{"formula": "KAcTe2", "sg": "R-3m", "xc": "HSE06", "volume per atom [Å3/atom]": 41.7}
{"formula": "Al₃AsN₂", "sg": "#8", "xc": "PBEsol", "volume per atom [Å3/atom]": 13.9}